Computed values

rev-vdW-DF2 predicts that the decomposition CH2C(C)CH* → CH2CC* + CH* on θ-CuAl2(101) with Al/Cu termination (remark: not checked against measurements) has a surface reaction energy ΔE, each adsorbate in its own cell of 0.72 eV.
r2SCAN+rVV10 gives the reaction Si-Si + CH3OH → Si-OCH3 + H-Si of one molecule with one Si-Si bond in amorphous hydrogenated silicon carbide (a-SiC:H) containing 42 at.% hydrogen (Si40C44H60 model) (mean over 3 typical bonds) (remark: this method missed its lab check on reaction energies; the glass is a bond-switching model; many such bonds gave no path) a reaction energy ΔE referenced to the isolated molecule and the bare glass, negative if favorable of 0.63 eV.
r2SCAN+rVV10//rev-vdW-DF2 gives the cleavage of H2O* into OH* and H* on the (0001) face of ruthenium predosed with 3.1 Me-amd per square nanometre (1.59 nm² cell, Me-amd: N,N'-dimethylacetamidinate) (remark: not checked against measurements) a surface reaction energy ΔE, each adsorbate in its own cell of -0.75 eV.
RPBE//rev-vdW-DF2 predicts that the step in which adsorbed Ti(CH3)Cl3 and adsorbed SiCl3 react to give adsorbed Ti(CH3)Cl2 and adsorbed SiCl4 on Si/Ti-terminated Ti5Si3(0001) (remark: this method puts whole depositions too far uphill; the program warned about an electronic state) has a surface reaction energy ΔE, each adsorbate in its own cell of 0.57 eV.
r2SCAN on r2SCAN+rVV10 geometries gives the reaction B-N + HCl → B-Cl + H-N of one molecule with one B-N bond in sp²-bonded amorphous BN (lowest found in a search over such bonds) (remark: the same calculation in r2SCAN+rVV10 missed its lab check on reaction energies; the glass is a bond-switching model) a reaction energy ΔE referenced to the isolated molecule and the bare glass, negative if favorable of -2.20 eV.
HSE06-D3(BJ)//r2SCAN+rVV10 predicts that the ligand transfer F* + AlCl(CH3)2 → Cl* + AlF(CH3)2, which hands Cl to a top In atom (originally bonded to 6 F; already with 2 Cl in place of as many F) on InF3 (01-12) (1.17 nm² cell) (remark: not checked against measurements; the ligand ends on another atom) has a net reaction energy including product desorption, relative to the separated reactants of -0.26 eV.
rev-vdW-DF2 predicts that the splitting of an adsorbed C2H6 molecule into 2 CH3 adspecies on Al/Ru-terminated RuAl(110) (remark: not checked against measurements) has a surface reaction energy ΔE, each adsorbate in its own cell of 0.17 eV.
r2SCAN+rVV10 gives the ligand transfer Cl* + Si(CH3)3(NMe2) → NMe2* + SiCl(CH3)3, which hands NMe2 to a top Hf atom (originally bonded to 4 O and 3 Cl) on chlorinated monoclinic HfO2(-111), with 9.2 Cl per nm² (1.31 nm² cell) (remark: not checked against measurements; a far lower form of the product probably exists; includes the strain of a crowded layer; the product has a lower form) a net reaction energy including product desorption, relative to the separated reactants of 1.44 eV and an energy change on desorption of the gaseous product of 0.42 eV.